With DFT-r2SCAN, we obtain for an In atom (bonded to 5 O; 3.80 Å from the defect) at interstitial H (charge -1; as H on metal; nearest metals In at 1.8 Å, Ga at 2.5 Å, Ga at 2.7 Å, Ga at 2.9 Å and Ga at 3.0 Å) in amorphous In-Ga oxide (In:Ga = 1:5) (remark: not checked against measurements; a learned potential made the glass; usually not the lowest form at this charge; without the cell's charged background, about 0.2 eV higher per unit of positive charge; with the core hole its sign may differ) an initial-state In 1s core-level binding energy shift relative to the In average in the defect-free film of -0.23 eV and an initial-state In 1s core-level binding energy shift relative to the same atom in the defect-free structure of 0.05 eV.